We ran r2SCAN+rVV10//rev-vdW-DF2 on HCOOH* → HCOO* + H* on Mo(321) precovered with 3.0 (CH₃)₃CN/nm² (supercell area of 1.67 nm²) (remark: the same calculation in rev-vdW-DF2 missed its lab check on clean surfaces' barriers; the layer has a lower arrangement that the search missed; counts from the reactant's rearranged layer; the search may have missed a lower arrangement of the layer; any barrier to entering the layer is left out) and found that its transition-state level on the energy profile, with the gas-phase reactant as zero is -1.24 eV.
We ran G0W0@ωB97X-D3(BJ)//ωB97X-D3(BJ) on gaseous ZnEt(SH) (name: ethyl(sulfanyl)zinc) (remark: not checked against measurements) and found that its binding energy of the occupied level numbered 2 from the HOMO, degenerate sets counted once is 9.7 eV, its binding energy of the occupied level numbered 3 from the HOMO, degenerate sets counted once is 11.5 eV, its binding energy of the occupied level numbered 4 from the HOMO, degenerate sets counted once is 12.6 eV, its binding energy of the occupied level numbered 5 from the HOMO, degenerate sets counted once is 13.0 eV, its binding energy of the occupied level numbered 6 from the HOMO, degenerate sets counted once is 13.6 eV and its binding energy of the occupied level numbered 7 from the HOMO, degenerate sets counted once is 14.6 eV.
When an O atom (bonded to 3 Ga; 2.90 Å from the defect) at interstitial H (charge -1; as H on metal; nearest metals Ga at 1.6 Å, Ga at 2.3 Å, Ga at 2.8 Å, Ga at 2.9 Å and Zn at 3.0 Å) in amorphous gallium-zinc oxide (5:1 Ga:Zn) is calculated with HSE06 on r2SCAN geometries (remark: such values missed their lab check; a learned potential made the glass; usually not the lowest form at this charge), the ¹⁷O quadrupole coupling constant (C_Q) is 6.31 MHz.
We ran DFT-r2SCAN on an extra Sb atom in amorphous AlN (charge +1, mean over cells) (remark: a learned potential made the glass) and found that its Bader charge of antimony (Sb) at the saddle point of the diffusion hop is 0.14 e, its total magnetization at the diffusion saddle point is 0.0 μB, its first-neighbor distance of Sb at the saddle point for migration is 1.98 Å and its strain energy of the amorphous host at the migration saddle point is 8.58 eV.
We ran HSE06 ΔSCF on r2SCAN+rVV10 geometries on a surface O atom (bonded to Al, and to Si of the adsorbate; 0.1 Å below the adsorbate-free surface's top heavy atom) beside the adsorbed product of the step O-H* + SiH3(NiPr2) → O-SiH3* + HNiPr2 on amorphous Al2O3 with 7.2 OH per nm² (coverage 0.90 per nm²) (remark: its lab check passed, but had no case like this; one small patch, and a learned potential made the glass; the surface is metastable, as it has a lower form; the product may have lower forms) and found that its O 1s binding energy (referenced to the vacuum level of the adsorbate-free surface, calibrated to one measured line) is 535.89 eV and its ΔEB(O 1s) relative to the substrate line is -0.10 eV.
We ran RPBE on rescaled r2SCAN geometries on a free-standing 0.76 nm diameter [100] nanowire of ScAl in Pm-3m (8 atoms per repeat, as Al4Sc4) and found that its density of states at the Fermi level is 0.792 states/(eV atom).
We ran PW6B95-D3(BJ)//ωB97X-D3(BJ) on the gas-phase protolysis TiBr2I2 + HI → TiBrI3 + HBr (remark: the same calculation in ωB97M-V missed its lab check on transition metals' reaction enthalpies) and found that its reaction enthalpy ΔHr (298 K) is 8.3 kJ mol⁻¹.
We ran PBEsol on HSE06 geometries on Cl_O–Fᵢ in baddeleyite (zirconium oxide) (q = -1, S = 1/2, 3-fold coordinated O site with a mean Zr–O distance of 2.09 Å, approximate C1 symmetry) and found that its spin population summed over all Cl atoms is 0.01 electrons, its spin population summed over all F atoms is 0.01 electrons, its spin population summed over all O atoms is 0.29 electrons and its spin population summed over all Zr atoms is 0.69 electrons.